WReS4, two-dimensional structure by LDA → work function 4.34 eV